Computed values

LuScMn4C4 (F222) by DFT (r2SCAN) (remark: doubtful: the cell and its end members may not have kept one structure) => excess enthalpy over a mechanical mixture of Fddd ScMn₂C₂ and Fddd LuMn₂C₂ 2.239 meV/atom